Computed values

HSE06 gives Mo2Pt4Ni3 in C2/m a theoretical energy band gap of 0.0 eV.

HSEsol gives the AuCuSn$_{2}$ (10-10) surface in #164 (11.0 Å thick) a theoretical energy band gap of 0.0 eV.

HSE06 gives the LaNb$_{2}$O$_{6}$ (110) surface in #12 (7.3 Å thick) a theoretical energy band gap of 1.5 eV.

r2SCAN-L gives Fe$_{4}$Al$_{3}$ in #139 a theoretical energy band gap of 0.0 eV.